DFT results

When the reaction H2* → 2 H* on Ru/Si-terminated CsCl-type RuSi(110) precovered with 8.2 Cl per nm² (0.97 nm² cell) is calculated with harmonic transition-state theory on RPBE//rev-vdW-DF2 (remark: the layer has a lower arrangement that the search missed; the surface itself rearranges; the search may have missed a lower arrangement of the layer), the log₁₀ of the reaction probability per gas-surface collision at 300 °C, without blocking by the layer is -9.3. When *HCHO → *HCO + *H on CH2CHCHCH2*-precovered Ru(0001), 2.0 CH2CHCHCH2* nm⁻² (periodic surface cell of 1.02 square nanometres) is calculated with harmonic transition-state theory on optB88-vdW//rev-vdW-DF2 (remark: the same calculation in rev-vdW-DF2 missed its lab check on clean surfaces' barriers; any barrier to entering the layer is left out), the log₁₀ of the reaction probability per gas-surface collision at 300 °C, without blocking by the layer is 0.0. When the reaction Ir(MeCp)(chd)* → Ir(MeCp)* + chd* on Ir(211) precovered with 7.7 NH per nm² (1.82 nm² cell, chd: 1,3-cyclohexadiene) is calculated with harmonic transition-state theory on r²SCAN+rVV10//rev-vdW-DF2 (remark: the same calculation in rev-vdW-DF2 missed its lab check on clean surfaces' barriers; the barrier may be far too high, as the path may not begin at the reactant's lowest pose; a lower path may have been missed; DFT didn't follow the whole path; may be too fast, as any rise to the separated fragments isn't counted), the log₁₀ of the reaction probability per gas-surface collision at 300 °C, without blocking by the layer is -3.9. We ran harmonic transition-state theory on r²SCAN+rVV10//rev-vdW-DF2 on dissociation of adsorbed HBr into Br* and H* on Mo(321) at a Br precoverage of 7.2 nm⁻² (periodic surface cell of 1.11 square nanometres) (remark: the same calculation in rev-vdW-DF2 missed its lab check on clean surfaces' barriers; any barrier to entering the layer is left out; the saddle is mainly another motion than the bond's breaking) and found that its log₁₀ of the reaction probability per gas-surface collision at 300 °C, without blocking by the layer is -0.2. We ran harmonic transition-state theory on rev-vdW-DF2 on the reaction Co(iPr-amd)2* → Co(iPr-amd)* + iPr-amd* on Co/Si-terminated CoSi(100) precovered with 5.1 Cl per nm² (1.56 nm² cell, iPr-amd: N,N'-diisopropylacetamidinate) (remark: this method missed its lab check on clean surfaces' barriers; the surface itself rearranges; the layer rearranges into a higher form than its reference, and a lower one may exist; a lower path may have been missed; no saddle was found on the path; may be too fast, as any rise to the separated fragments isn't counted) and found that its log₁₀ of the reaction probability per gas-surface collision at 300 °C, without blocking by the layer is -10.7. When the splitting of surface-bound MoO2Br2 into adsorbed MoOBr2 and one oxygen adatom on the silicon-terminated (110) face of Mo3Si precovered with 7.4 chlorine atoms per square nanometer (periodic surface cell of 1.35 square nanometres) is calculated with harmonic transition-state theory on RPBE//rev-vdW-DF2 (remark: the saddle has no imaginary mode on a rigid slab; the layer rearranges into a higher form than its reference, and a lower one may exist; may be too fast, as any rise to the separated fragments isn't counted), the log₁₀ of the reaction probability per gas-surface collision at 300 °C, without blocking by the layer is -25.1. We ran harmonic transition-state theory on r²SCAN+rVV10//rev-vdW-DF2 on the reaction SiH4* → SiH3* + H* on Si-terminated PtSi(011) (axes b < a < c) precovered with 10.1 F per nm² (periodic surface cell of 1.58 square nanometres) (remark: the same calculation in rev-vdW-DF2 missed its lab check on clean surfaces' barriers; the layer has a lower arrangement that the search missed; the surface itself rearranges; counts from the reactant's rearranged layer; the top may be too high, as its layer is in a higher form than the reactant's; may include a further rebuilding of the surface; the barrier may be too low, as DFT didn't follow the whole path) and found that its log₁₀ of the reaction probability per gas-surface collision at 300 °C, without blocking by the layer is -9.3. We ran harmonic transition-state theory on RPBE//rev-vdW-DF2 on the step AlCl3* → AlCl2* + Cl* on Cl-precovered RhAl(110) (Al/Rh termination, 5.9 Cl nm⁻²) (periodic surface cell of 1.01 square nanometres) (remark: the saddle has no imaginary mode on a rigid slab; the layer rearranges into a higher form than its reference, and a lower one may exist; any barrier to entering the layer is left out; may be too fast, as any rise to the separated fragments isn't counted) and found that its log₁₀ of the reaction probability per gas-surface collision at 300 °C, without blocking by the layer is -13.8. We ran harmonic transition-state theory on r²SCAN+rVV10//rev-vdW-DF2 on bond cleavage in SiH3N(CH3)2* giving SiH2N(CH3)2* + H* on Si-terminated C54-TiSi2(111) after preadsorption of 8.8 Br atoms nm⁻² (periodic surface cell of 1.36 square nanometres) (remark: the same calculation in rev-vdW-DF2 missed its lab check on clean surfaces' barriers; the layer has a lower arrangement that the search missed; the surface itself rearranges; the search may have missed a lower arrangement of the layer; may include a further rebuilding of the surface; the layer is metastable; may be too fast, as any rise to the separated fragments isn't counted) and found that its log₁₀ of the reaction probability per gas-surface collision at 300 °C, without blocking by the layer is -14.3. When the splitting of Ni(PF3)4* into Ni(PF3)3* and PF3* on the NiSi2(111) surface with silicon as the outermost layer is calculated with harmonic transition-state theory on optB88-vdW//rev-vdW-DF2 (remark: the same calculation in rev-vdW-DF2 missed its lab check on barriers; only an estimate, as no saddle converged), the log10 of the reaction probability per gas-surface collision at 300 °C is -9.0. When the reaction Ru(tmm)(CO)3* → Ru(tmm)(CO)2* + CO* on Al-terminated RuAl(100) precovered with 3.1 CH3CH(CH2)CH3 per nm² (1.61 nm² cell, tmm: trimethylenemethane) is calculated with harmonic transition-state theory on optB88-vdW//rev-vdW-DF2 (remark: the same calculation in rev-vdW-DF2 missed its lab check on clean surfaces' barriers; any barrier to entering the layer is left out; may be too fast, as any rise to the separated fragments isn't counted), the log₁₀ of the reaction probability per gas-surface collision at 300 °C, without blocking by the layer is -0.5. When CH3OH* → CH2OH* + H* on Rh(111) at a MeCp precoverage of 1.9 nm⁻² (periodic surface cell of 1.57 square nanometres) is calculated with harmonic transition-state theory on RPBE//rev-vdW-DF2 (remark: any barrier to entering the layer is left out), the log₁₀ of the reaction probability per gas-surface collision at 300 °C, without blocking by the layer is -11.2.